one NH3 molecule on free-standing monolayer h-BN with a ten-atom hole (two fused rings) whose 8 rim atoms each carry one H, the relaxed defect's two sides differ, and one is called the upper, in its physisorption well on the upper side by r2SCAN+rVV10 -> longest N-H bond length in the molecule 1.017 Å, largest displacement of an atom of the sheet 0.71 Å, net spin moment 0.00 μB